DFT results

## monoclinic InTeS (P2₁/c), (010) surface plane, terminated by half a plane of S, with InTe beneath, from the bulk band edges
r²SCAN+rVV10 results
ionization potential: 5.0 eV

## tetragonal SrZnPF (P4/nmm), V_Zn center
DD-RSH-CAM results
transition level above valence band (+2/0): 0.34 eV
transition level below conduction band (+2/0): 1.91 eV
transition level above valence band (0/-2): 0.53 eV
transition level below conduction band (0/-2): 1.72 eV

## monoclinic Sc₆PS₅ (C2/m), (131) surface plane, Sc₆PS₅-terminated, with Sc₆PS₅ beneath
DFT (r2SCAN) results
work function: 2.8 eV

## Mg2SnGeP4 (I-4), (101) surface, ending in half a plane of P over Mg, P and Sn, from the bulk band edges
hybrid DFT (HSE06) results
ionization potential: 5.2 eV

## orthorhombic SrLaAgSe₂S (Cmcm), F_Se center
r²SCAN+rVV10 with HSE06 band edges results
remark: further charges may be stable
zero phonon line (hole capture at charge -1): 1.92 eV
relaxation energy (hole capture at charge -1): 0.63 eV
mean phonon energy (hole capture at charge -1): 20 meV
lower bound on the Huang Rhys factor (hole capture at charge -1): 31.2
classical barrier to nonradiative capture (hole capture at charge -1): 0.67 eV
emission peak if radiative (hole capture at charge -1): 1.29 eV

## orthorhombic Y₂Cu₂O₅ (Pnma), (100) surface plane, CuO₂-terminated, with CuO₂ and Y₄O₂ beneath
DFT (r2SCAN) results
tensile surface stress averaged over directions: 1.2 N/m

## zinc-blende GaP, S_P–Hᵢ
DFT (r2SCAN) results
metastable transition level above valence band (+2/+1): 0.82 eV
metastable transition level above valence band (+1/0): -0.10 eV

## beta-Ga2O3 (C2/m), interstitial Ga
PBE0 results
metastable transition level above valence band (+3/+2): 4.02 eV
metastable transition level above valence band (+2/+1): 3.90 eV